DFT results

Calculations on Ir2RuNi2 in Immm, no. 71 with r²SCAN yield a ηQ(Ru) of 0.11.

With r²SCAN, we obtain for Pd2Pt8Cu in C2/m a ηQ(Pd) of 0.71.

With r²SCAN, we obtain for IrRhV in Cmcm, no. 63 a ηQ(Rh) of 0.30.

With r²SCAN, we obtain for Au4Ag2Pd3 in C2/m, no. 12 a ηQ(Ag) of 0.14.

Calculations on ZnLaGe in I4_1md, no. 109 with r²SCAN yield a ηQ(La) of 0.16 and a ηQ(Zn) of 0.23.

Calculations on Sr3RhAu2 in Pnma with r²SCAN yield a ηQ(Rh) of 0.13.

With r²SCAN, we obtain for CuYLa2 in P4mm, no. 99 a ηQ(Y) of 0.00.

Calculations on Zn5Ir6Hf in Cmmm, no. 65 with r²SCAN yield a ηQ(Hf) of 0.13.